Computed values

DFT-LDA run on elemental potassium (space group No. 229) finished: elastic constant C44 = 4.06 GPa, ν_H = 0.329; vs experimental value: C44 = 1.88 GPa (cubic, single crystal, 295 K), Poisson's ratio = 0.35 (bcc, 298 K, annealed)
PET-MAD-S 1.6 (machine-learned potential) run on Ba1 F4 Sr1 (space group No. 123) finished: volume = 18 Å^3/atom
DFT (PBEsol) run on Ga5 Ti1 V1 (space group No. 26), +2% equibiaxial strain in (010), other strain components zero finished: average DOS within approximately ±0.4 eV of the Fermi level = 0.505 states/eV per atom
HSE06@PBE run on chalcopyrite magnesium silicon nitride (space group No. 122), biaxially strained by -2.4% in the (001) plane finished: calculated VBM–CBM gap = 4.7 eV; vs experimental value: unstrained MgSiN2 (Pna21): band gap = 5.6 eV (X-ray emission and absorption)